{"formula": "the gas-phase reaction Si(CH3)3(OH) → C2H6 + Si(CH3)(OH)", "xc": "CCSD(T)//PBE0-D3(BJ)", "remark": "not checked against measurements", "ΔHr(T = 298 K) [kJ/mol]": 229.6}